Simulation summary

formula; symmetry; system; theory; remark; ⁹¹Zr isotropic hyperfine coupling constant [MHz]
monoclinic ZrO2; P21/c; N on O's site next to N on O's site, charge -1, spin 1/2, on the O site with 4 Zr at a mean 2.21 Å and the O site with 4 Zr at a mean 2.21 Å, about Ci symmetry, nucleus: Zr with 6 O at 2.07 to 2.27 Å and 1 N at 2.27 Å, 2.27 Å from the atom with the most spin, mean of 2 alike; DD-PBE0 on HSE06 geometries; "this charge is never the stable one; the isotropic part is numerically unsure by about 3 MHz; the isotropic part lacks core polarization"; -12.6
ordered Hf0.5Zr0.5O2; Pc; complex formed by oxygen-site nitrogen and hafnium-site gallium, polar orthorhombic phase, Hf and Zr in alternate (001) planes, charge +3, spin 1/2, on the O site with 1 Hf and 2 Zr at a mean 2.11 Å, about C1 symmetry, nucleus: Zr with 7 O at 2.03 to 2.36 Å, 3.31 Å from the atom with the most spin; DD-PBE0 on HSE06 geometries; "the isotropic part is numerically unsure by about 3 MHz; the isotropic part lacks core polarization"; -12.6
O4SiZr; I41/amd; complex formed by oxygen-site nitrogen and oxygen-site nitrogen, charge -1, spin 1/2, about C1 symmetry, nucleus: Zr with 7 O at 2.12 to 2.35 Å and 1 N at 2.19 Å, 4.77 Å from the atom with the most spin; r2SCAN on HSE06 geometries; "this charge is never the stable one; the isotropic part is numerically unsure by about 3 MHz; the isotropic part lacks core polarization; in a test radical the isotropic part was over 25% off the all-electron value"; -11.7